crystal  case  method  remark  result
substitutional Zr on the Ti site at the C49-TiSi$_{2}$(010)/Si$_{0.5}$Ge$_{0.5}$(001) interface  impurity sheet density 1.62×10¹⁴ cm⁻²  HSE06  an idealized interface; the same calculation in r2SCAN failed its lab check  electron Schottky barrier height 0.51 eV; hole Schottky barrier height 0.42 eV
Cu$_{3}$Au (111)/polar orthorhombic hafnia-type HfO$_{2}$ (110) interface  -  r²SCAN+rVV10 with HSE06 band edges  -  φ$_{Bn}$ 2.88 eV
4H-SiC (000$\bar{1}$) with a Nb$_{4}$N$_{5}$ overlayer  -  r²SCAN with HSE06 band edges  this method failed its lab check  φ$_{Bn}$ 1.94 eV; φ$_{Bp}$ 1.20 eV
Pt$_{3}$Sn (111)/Mg-terminated KMgF$_{3}$ (001) interface  -  r²SCAN+rVV10 with HSE06 band edges  -  φ$_{Bn}$ 4.99 eV